an O vacancy with added 2 Cl near the interface of amorphous Al2O3 on amorphous InGaZnO4, 0.6 Å into the amorphous Al2O3 from interface 1 by HISS (remark: one site in one model; a lower structure may be missing; not checked against measurements) -> Eb relative to 2 free Cl atoms (positive if bound), at fixed charge q = +2 0.48 eV, energy required to remove 2 Cl as free atoms, with EF at the VBM of amorphous InGaZnO4 0.48 eV, binding energy of 2 Cl relative to free atoms (positive = bound), with the Fermi level at midgap of amorphous InGaZnO4 1.05 eV, Eb relative to 2 free Cl atoms (positive if bound), EF at the CBM of a-InGaZnO4 4.61 eV
near-interfacial V_O defect containing 2 added Cl atoms, a-SiO2 on a-InGaZnO4, 0.8 Å deep in a-InGaZnO4, measured from interface 1 by HISS (remark: one site in one model; a lower structure may be missing; includes a wider rearrangement of the stack; not checked against measurements) -> binding energy of 2 Cl relative to free atoms (positive = bound), with the Fermi level at midgap of amorphous InGaZnO4 1.84 eV, Eb relative to 2 free Cl atoms (positive if bound), EF at the CBM of a-InGaZnO4 5.39 eV